NH$_2$* → NH* + H* on N-precovered, Si-terminated tetragonal MoSi$_2$(112) (9.7 N/nm²), 1.24 nm² cell; harmonic transition-state theory on r²SCAN+rVV10//rev-vdW-DF2 (remark: the same calculation in rev-vdW-DF2 missed its lab check on clean surfaces' barriers; the surface itself rearranges; the layer rearranges into a lower form than its reference; the layer has a lower arrangement that the search missed; the barrier may be too high, as the path starts above the reactants' lowest state; may include a further rebuilding of the surface; the barrier may be too low, as DFT didn't follow the whole path); log10(k$_{rev}$/s⁻¹) at 300 °C, per site at unit coverages: -7.1
ordered Ge$_{0.25}$Si$_{0.75}$ (space group P$\bar{4}$m2), Sc$_\text{Ge}$, an ordered alloy, in the growth that favours it most, with chemical potentials relative to the elements of -1.79 eV for Sc and 0 eV for Ge; r²SCAN with HSE06 band edges (remark: not checked against measurements); E$_{form}$ at the VBM (q = +1): 3.78 eV; E$_{form}$ at the VBM (q = 0): 3.96 eV; E$_{form}$ at the VBM (q = -1): 4.31 eV; ΔH$_f$ (E$_F$ = E$_{VBM}$ + E$_g$/2): 3.85 eV